Simulation summary

Sr3Al2O6 (tristrontium aluminate) [#139], (001)-oriented surface / r2SCAN+rVV10 / ionization potential: 3.70 eV
AgCdGaTe3(010) slab [#8] / r2SCAN+rVV10 / ionization potential: 5.33 eV
Ba2H10Mg3(10-1) slab [#12] / r²SCAN / ionization potential: 5.31 eV
half-Heusler BiCoZr(110) slab, ISPIN = 1 / r2SCAN+rVV10 / ionization potential: 4.13 eV
GeN2Sr2(100) slab [#64] / r2SCAN+rVV10 / ionization potential: 2.88 eV
xenotime YPO4 [I41/amd], (100) surface / r²SCAN / ionization potential: 7.54 eV
CuNaS2(010) slab [#58] / r2SCAN+rVV10 / ionization potential: 6.22 eV
BiNaSe2(10-14) slab [#166] / r2SCAN+rVV10 / ionization potential: 5.03 eV
CaMg2N2 (calcium magnesium nitride) [#164], (0001)-oriented surface / r²SCAN / ionization potential: 3.23 eV
S2SeZn3(010) slab [#9] / r2SCAN+rVV10 / ionization potential: 6.21 eV
Br6Cs2RbY(110) slab [#225] / r2SCAN+rVV10 / ionization potential: 6.41 eV
As3Cd2PSn2(001) slab [#5] / r2SCAN+rVV10 / ionization potential: 4.84 eV
Ca2Cl2S(0001) slab [#164] / r²SCAN / ionization potential: 7.36 eV
BiCoTi(110) slab [#216], ISPIN = 1 / GGA-PBEsol / ionization potential: 4.27 eV
Mg2SiO4 (dimagnesium silicate) [#36], (130)-oriented surface / r²SCAN / ionization potential: 5.56 eV
GaNaTe2(110) slab [#140] / r2SCAN+rVV10 / ionization potential: 3.99 eV
BO3PSr3(11-20) slab [#194] / r²SCAN / ionization potential: 3.32 eV
Ga2SeSi(110) slab [#122] / r2SCAN+rVV10 / ionization potential: 5.22 eV
Al2Ba3F2O5(001) slab [#139] / r²SCAN / ionization potential: 3.35 eV
Ga4SnSb2Se [I-42m], (102) surface / r2SCAN+rVV10 / ionization potential: 4.83 eV
BeN4Si2Zn(010) slab [#7] / r²SCAN / ionization potential: 5.81 eV
Te8Ti5(11-1) slab [#12] / r²SCAN / ionization potential: 4.79 eV
AsSeS [C2/m], (11-2) surface / r2SCAN+rVV10 / ionization potential: 5.33 eV
BiLi2Se3(01-1) slab [#2] / r²SCAN / ionization potential: 5.26 eV